First-principles data

Q: What does vdW-DF-cx give for Nb3WO8 (Pm-3m)?
A: The density of states within about 0.4 eV of the Fermi energy is 1.066 states/eV per atom.

Task: estimate the DFT-PBEsol result for Hf2Ti2Ru (R-3m, No. 166) (at the lattice parameters of Ti2Nb2Ru).
Answer: frequency of the lowest Γ-point optical mode (negative values denote imaginary frequencies) 124.9 cm⁻¹